Calculated properties

1. RbSnP2S7 in C2: hybrid DFT (HSE06) computed band gap 0.51 eV
2. lithium perchlorate in Pnma: DFT (r2SCAN) mean Bader basin volume (Li) 3.3 Å³, mean Bader basin volume (Cl) 5.1 Å³, mean Bader basin volume (O) 15.4 Å³
3. BaLa5Ag6 in Cmmm: DFT (r2SCAN) interband ε2 (3 eV) 7.0, interband ε2 (5 eV) 6.6
4. Ba2Sr5Sb3O2 in I4/mmm: r2SCAN+rVV10 magnetisation 0.021 T, spin polarisation at Fermi level 64 %
5. Sr2In2Sn3 in C2/m: DFT (r2SCAN) elastic constant (C44) 20.7 GPa, elastic constant (C55) 18.1 GPa, elastic constant (C66) 27.9 GPa, elastic constant (C15) -2.6 GPa, elastic constant (C25) -2.0 GPa, elastic constant (C35) -0.1 GPa
6. Fe2Sn in Pnma: DFT (r2SCAN) states at the Fermi level per eV per atom of its element (Fe 3d) 0.86, states at the Fermi level per eV per atom of its element (Sn 5s) 0.066, states at the Fermi level per eV per atom of its element (Sn 5p) 0.28
7. C10H8MnO6 in C2/c: r2SCAN+rVV10 shear modulus 6.1 GPa, Young's modulus 16.2 GPa, Poisson ratio 0.32, density 1.84 g/cm³, hydrostatic bulk modulus 10.5 GPa, universal anisotropy index 5.9
8. NaGeH in P21/m: DFT (r2SCAN) electron mass (along b) 0.072 m_e, electron mass (at 7° from the normal to the ab plane) 0.097 m_e, electron mass (at 7° from a) 1.4 m_e
9. KTi2Cl6 in C2/m: r2SCAN+U+rVV10 electron mass (along b) 3.4 m_e, electron mass (along a) 3.8 m_e
10. Zr23S32 in P1: DFT (r2SCAN) mean Bader charge (Zr) 1.86 e, mean Bader charge (S) -1.34 e
11. Sc5Cu4Ga in P4/mmm: DFT (r2SCAN) mean Bader basin volume (Sc) 11.7 Å³, mean Bader basin volume (Cu) 22.4 Å³, mean Bader basin volume (Ga) 25.0 Å³
12. SrScPt in P4/nmm: DFT (r2SCAN) mean Bader charge (Sr) 1.27 e, mean Bader charge (Sc) 1.48 e, mean Bader charge (Pt) -2.74 e